r2SCAN+rVV10 predicts that HfSnSi₂O₈ [I4̄m2] (remark: doubtful: it includes the strain energy of another functional's geometry) has a ΔEf of -3.00 eV per atom.
DFT-r2SCAN gives YSc₅N₆ [C2/m] a ΔEf of -2.15 eV per atom.